According to HISS, a (010)-oriented surface of SrCa5Se6 in C2/m, No. 12 (12.6 Å thick film) has an electron affinity χ of 2.12 eV. At the revTPSS level, a (010)-oriented surface of KCNS in Pbcm, No. 57 (9.9 Å thick film) shows an electron affinity χ of 1.56 eV. At the MS1 level, a (010)-oriented surface of SrAuP in Cmc2_1, No. 36 (11.5 Å thick film) shows an electron affinity χ of 3.69 eV. At the HSE12 level, a (001)-oriented surface of black orthorhombic CsPbI3 (8.8 Å thick film) shows an electron affinity χ of 2.75 eV. At the PBEsol level, a (100)-oriented surface of BaHgAsF in P4/nmm, No. 129 (6.7 Å thick film) shows an electron affinity χ of 3.31 eV. According to PBEsol, the (11-20) surface of BaBePH in P3m1 (13.9 Å film) has an electron affinity χ of 2.42 eV. At the r2SCAN+rVV10 level, a 2D slab of CuGeO3 shows an electron affinity χ of 5.66 eV. At the HISS+SOC level, a (010)-oriented surface of ordered GaP0.75Sb0.25 in Cm, No. 8 (7.9 Å thick film) shows an electron affinity χ of 3.88 eV. At the HSE06 level, a (010)-oriented surface of Ge2Si5C in Cm, No. 8 (9.2 Å thick film) shows an electron affinity χ of 4.45 eV. According to r2SCAN, a (010)-oriented surface of Cs2Al2P2S in C2/m, No. 12 (7.9 Å thick film) has an electron affinity χ of 1.89 eV. At the LDA level, a (001)-oriented surface of PbSnSe2 in Cmmm, No. 65 (15.1 Å thick film) shows an electron affinity χ of 3.98 eV. At the PBEsol+D3 level, a 2D slab of SnAs in R3m, No. 160 (number of layers: 3) shows an electron affinity χ of 4.53 eV.